First-principles data

PtNi7Si8 (P-1, no. 2), Ir in dilute solid solution by DFT-PBEsol -> Ir solution enthalpy -1.46 eV, solution enthalpy ΔH_sol of Ir at the solid solubility limit 0.05 eV, ΔV per Ir atom -1.3 Å3
ZnPd3 (I4/mmm, no. 139) by DFT (r2SCAN) -> cell volume per atom 14.5 Å³/atom
In4CdSb4Se (R3m, no. 160), Br interstitial (Br(i)) by r2SCAN+rVV10, against HSE06's band edges -> position of the defect's donor level below E_CBM 0.20 eV, acceptor level position above Ev 0.12 eV, ionisation energy of the defect's deepest level with respect to the closer band edge 0.12 eV
alpha′-InAg3 (Pm-3m, no. 221) by DFT (r2SCAN) -> formation energy -0.04 eV/atom
copper germanium telluride (Cc, no. 9) by r2SCAN+rVV10 -> formation energy -0.10 eV/atom; vs experimental value: Cu2GeTe3 (phase not stated): formation enthalpy -92 kJ/mol (298 K, EMF)
RuNbO4 (I41md) by DFT (r2SCAN) -> formation energy -2.13 eV/atom
CrRe2O8 (P-3m1) by DFT (r2SCAN) -> formation energy -1.81 eV/atom
3R-niobium disulfide by r2SCAN+rVV10 -> cell volume per atom 19.7 Å³/atom
Ac3SnSe2 (C2/c) by r2SCAN+rVV10 -> magnetic moment per atom 0.00 μ_B/atom
V3GeC (Cmcm, no. 63) by DFT-PBEsol -> magnetic moment per atom 0.00 μ_B/atom
ZnCs2Te2 (Ibam, no. 72) by r2SCAN+rVV10 -> formation energy -1.08 eV/atom
Pd2Ca2Ge (Fdd2, no. 43) by DFT (r2SCAN) -> magnetic moment per atom 0.00 μ_B/atom